{"formula": "beta-RbSiH3", "case": "(100) facet, d_slab = 13.8 Å", "xc": "TASK", "IP [eV]": 4.50}
{"formula": "yttrium zirconium nitride (YZr3N4)", "sg": "Pm-3m", "case": "neutral missing nitrogen atom (v_N) (next to 6 Zr), calculated in a cell of 32 atoms", "xc": "v2-sregTM", "density of states within about 0.4 eV of the Fermi energy [states/eV per atom]": 0.318}
{"formula": "beryllium zinc tin arsenide (BeZnSn2As4)", "sg": "I-4", "case": "tin-site bismuth (Bi_Sn) (site 1 of 2), 1 out of 10", "xc": "r²SCAN+rVV10", "total spin moment per cell [Bohr magnetons]": 1, "maximum atom-resolved spin moment [Bohr magnetons]": 0.097}
{"formula": "Sr2Ni4GeSi", "sg": "P-3m1", "case": "(10-10) facet, d_slab = 7.0 Å", "xc": "WC", "WF [eV]": 2.60}
{"formula": "Cu3VS2Te2", "sg": "Cmm2", "case": "Zn substituting for Cu (site 2 of 2), 1 in 12", "xc": "HSE06", "theoretical largest Eg near the Fermi energy [eV]": 0.623, "theoretical HOMO-LUMO gap [eV]": 0.330, "total spin moment per cell [Bohr magnetons]": 1, "maximum atom-resolved spin moment [Bohr magnetons]": 0.924}
{"formula": "Ba2TbSbO6", "sg": "Fm-3m", "case": "(110) facet, d_slab = 6.0 Å", "xc": "r2SCAN", "IP [eV]": 3.88}
{"formula": "Nb6Mo5Pt intermetallic", "sg": "Immm", "xc": "HSE12", "theoretical band-gap energy [eV]": 0.00}
{"formula": "YSc3In2N6", "sg": "C2", "case": "neutral Sc vacancy (site 3 of 3), 36-atom cell, from the pure elements", "xc": "PET-OMat-S (machine-learned potential)", "formation enthalpy [eV]": 8.66}
{"formula": "Ag2SiS3", "sg": "Cmc21", "xc": "HSE06", "E_onset (α = 10 μm⁻¹) [eV]": 3.631, "reflectance (589 nm) [%]": 17.44, "n at 589 nm": 2.434, "Im(ñ) at 589 nm": 0.000, "n at 193 nm": 2.522, "Im(ñ) at 193 nm": 1.267}
{"formula": "Ca3SiO4Br2", "sg": "P-1", "xc": "PBEsol", "volume per atom [Å^3/atom]": 17.5}
{"formula": "molybdenum vanadium telluride (Mo3VTe8)", "sg": "P-6m2", "case": "tellurium-site antimony (Sb_Te) (site 3 of 4), 1 out of 24", "xc": "r2SCAN", "remark": "doubtful: the moment doesn't fit the electron count, so bands are partly filled on this k-mesh", "total spin moment per cell [Bohr magnetons]": 2.875, "maximum atom-resolved spin moment [Bohr magnetons]": 1.245}
{"formula": "CaMn2Bi2 intermetallic", "sg": "P-3m1", "case": "neutral manganese-on-bismuth antisite defect (Mn_Bi), calculated in a cell of 30 atoms", "xc": "PBEsol", "remark": "doubtful: the moment doesn't fit the electron count, so bands are partly filled on this k-mesh", "total spin moment per cell [Bohr magnetons]": 2.375, "maximum atom-resolved spin moment [Bohr magnetons]": 3.972}
{"formula": "Pt3Ni5 intermetallic", "sg": "Cmmm", "case": "neutral missing platinum atom (v_Pt) (next to 10 Ni and 2 Pt), calculated in a cell of 32 atoms", "xc": "PBEsol", "density of states within about 0.4 eV of the Fermi energy [states/eV per atom]": 1.504, "spin polarisation near the Fermi level [%]": -45.76, "total spin moment per cell [Bohr magnetons]": 17.21, "maximum atom-resolved spin moment [Bohr magnetons]": 0.775}
{"formula": "LaAg8Zn4 intermetallic", "sg": "C2/m", "case": "neutral silver-on-zinc antisite defect (Ag_Zn), 26-atom supercell, elemental reference states", "xc": "PBEsol", "formation enthalpy [eV]": 0.30}
{"formula": "Zr6IrSb2", "sg": "P31m", "case": "neutral Zr vacancy (13-fold site), 27-atom cell, from the pure elements", "xc": "r2SCAN", "formation enthalpy [eV]": 2.83}
{"formula": "TaPd intermetallic", "sg": "P4/nmm", "case": "palladium-site magnesium (Mg_Pd), 1 out of 16", "xc": "PBEsol", "substitution energy [eV]": 1.51}
{"formula": "yttrium hafnium zirconium nitride (YHf2Zr3N6)", "sg": "P-1", "case": "neutral zirconium-on-hafnium antisite defect (Zr_Hf), calculated in a cell of 36 atoms", "xc": "r²SCAN+SOC", "density of states within about 0.4 eV of the Fermi energy [states/eV per atom]": 0.294}
{"formula": "NiGeO3", "sg": "R-3", "case": "(0001) surface, 4.5 Å film", "xc": "PBEsol", "electron affinity χ [eV]": 4.71}
{"formula": "cesium silver copper oxide (Cs2AgCuO4)", "sg": "Amm2", "case": "(010) facet, d_slab = 10.4 Å", "xc": "HSE06", "theoretical minimum direct band gap [eV]": 3.008}
{"formula": "Sc6Ir5Pt", "sg": "Cmmm", "case": "(010) surface, 6.6 Å film", "xc": "HSE06", "remark": "doubtful: it includes the strain energy of another functional's geometry", "surface energy per unit area [J/m^2]": 2.09}
{"formula": "strontium magnesium indium germanide (Sr2Mg4InGe3)", "sg": "P-4m2", "case": "neutral magnesium-on-germanium antisite defect (Mg_Ge) (4-fold site), calculated in a cell of 30 atoms", "xc": "HSE06", "density of states within about 0.4 eV of the Fermi energy [states/eV per atom]": 0.194}
{"formula": "Sc2PTe2", "case": "ultrathin sheet", "xc": "PBEsol", "WF [eV]": 5.30}
{"formula": "Cu3Al4", "sg": "R3m", "case": "(11-20) surface, 4.1 Å film", "xc": "PBEsol", "remark": "doubtful: the cells may differ in a second way, such as a distortion that only some of them made, so their differences needn't come from the stated change", "density of states within about 0.2 eV of the Fermi energy [states/eV per atom]": 0.401}
{"formula": "ScNi2Au intermetallic", "sg": "P4/mmm", "case": "neutral gold-on-scandium antisite defect (Au_Sc), 32-atom supercell, elemental reference states", "xc": "HSE06", "remark": "doubtful: it includes the strain energy of another functional's geometry", "formation enthalpy [eV]": 2.19}
{"formula": "tantalum niobium nitride (Ta3Nb4N7)", "sg": "Amm2", "case": "niobium-site hafnium (Hf_Nb) (site 4 of 4), dopant: Hf, 12.5%", "xc": "optB88-vdW", "density of states within about 0.4 eV of the Fermi energy [states/eV per atom]": 0.225}
{"formula": "indium selenide (In3Se4)", "sg": "R-3m", "case": "selenium-site sulfur (S_Se) (3-fold site), 1 out of 16", "xc": "SG4", "remark": "doubtful: it includes the strain energy of another functional's geometry", "substitution energy [eV]": -0.03}
{"formula": "Ti3GeN2", "sg": "P63/mmc", "case": "nitrogen-site carbon (C_N), 1 out of 16", "xc": "r2SCAN", "density of states within about 0.4 eV of the Fermi energy [states/eV per atom]": 0.444}
{"formula": "zirconium tin telluride (ZrSnTe4)", "sg": "Imma", "case": "neutral missing tin atom (v_Sn), calculated in a cell of 24 atoms", "xc": "r2SCAN", "average outward breathing displacement of the defect's nearest neighbours [Å]": -0.034, "maximum host-atom displacement [Å]": 0.948}
{"formula": "Mn3Fe2Co intermetallic", "sg": "Cmm2", "xc": "MEAM (force field)", "isotropic shear modulus μ (Hill approximation) [GPa]": 51.58, "isotropic Young's modulus in the Voigt–Reuss–Hill (VRH) scheme [GPa]": 139.8, "ν_VRH": 0.355, "aggregate compressional wave velocity VP [km/s]": 5.408, "transverse acoustic velocity vT in polycrystalline form [km/s]": 2.564, "Debye temperature ΘD from the average sound velocity [K]": 376.9}
{"formula": "Cs2SrGe2Se4", "sg": "C2/m", "xc": "r2SCAN", "theoretical band-gap energy [eV]": 0.93}
{"formula": "VSiC2", "sg": "P3m1", "case": "neutral missing carbon atom (Va_C) (site 4 of 6), 48-atom supercell, elemental reference states", "xc": "PBEsol", "formation enthalpy [eV]": 2.10}
{"formula": "La8AsP3Se4", "sg": "C2", "xc": "AM05", "density of states within about 0.4 eV of the Fermi energy [states/eV per atom]": 0.410}